Calculated properties

Co4Ir5 in #71 / r²SCAN / shear elastic modulus: 137 GPa / Young's modulus (Y): 354 GPa / Poisson's ratio ν: 0.29 / calculated density: 17.2 g/cc / bulk modulus B: 282 GPa / universal anisotropy index A^U: 1.2